{"compound": "Ga4N3P", "space_group": "Pm", "method": "r²SCAN", "mean Ga–neighbor distance (2 nearest neighbors) [angstrom]": 1.990}